[DFT (PBEsol)] CoNi3Si4 (Pmc21): formation energy = -0.61 eV/atom
[DFT (r2SCAN)] Cd4Pt (I4/m): formation energy = -0.19 eV/atom